First-principles data

## ordered AuIn₀.₅Ga₀.₅O₂ (space group Pnnm)
PET-MAD-S 1.6+D3(BJ) (machine-learned potential) results
remark: without LO-TO splitting
top optical phonon: 695 cm⁻¹

## Ba₂AgCuSb₂ (space group P6̄m2)
HSE06 results
bulk modulus: 43 GPa